[DFT-HSE06] wurtzite AlN in P63mc, Sc on Al's site next to Ti on Al's site, charge -1, spin 1, about Cs symmetry, nucleus: Sc with 4 N at 2.05 to 2.09 Å, part of the defect, 2.85 Å from the atom with the most spin (remark: transition-metal guests' couplings missed their lab check; the orbital term is left out, and may be large): A(⁴⁵Sc) principal value of smallest magnitude = 1.61 MHz, intermediate-magnitude principal value of the ⁴⁵Sc hyperfine tensor = -9.96 MHz, largest-magnitude principal value of the ⁴⁵Sc hyperfine tensor = -13.6 MHz, ⁴⁵Sc contact hyperfine coupling due to core spin polarization = -13.0 MHz
[DFT-HSE06] 4H-SiC, (Si_C + Sc_Si) complex, 4H polytype, charge 0, spin 1/2, on the quasi-cubic site of C and the quasi-cubic site of Si, about C3v symmetry, nucleus: Sc with 4 C at 2.07 to 2.28 Å and 4 Si at 2.53 to 2.63 Å, part of the defect, 2.53 Å from the atom with the most spin (remark: transition-metal guests' couplings missed their lab check): A(⁴⁵Sc) principal value of smallest magnitude = 9.24 MHz, intermediate-magnitude principal value of the ⁴⁵Sc hyperfine tensor = 9.24 MHz, largest-magnitude principal value of the ⁴⁵Sc hyperfine tensor = 92.1 MHz, ⁴⁵Sc contact hyperfine coupling due to core spin polarization = -19.3 MHz